Within RPBE ΔSCF on r2SCAN+rVV10 geometries, a surface Ni atom (bonded to 5 Si, and to Ni of the adsorbate; 0.1 Å below the adsorbate-free surface's top heavy atom) beside reacted Ni(CO)4 (split into C3NiO3 (on Ni and Si) and CO (on Ni)) on NiSi(010) (clean surface, Pnma indexing, b = shortest axis) (surface coverage 0.89 nm⁻²) (remark: its lab check passed, but had no case like this; the thin slab distorts; the surface is metastable, as it has a lower form; other products may be lower) is found to have a core-level Ni 2p3/2 binding-energy shift (relative to the substrate's own line) of -0.71 eV.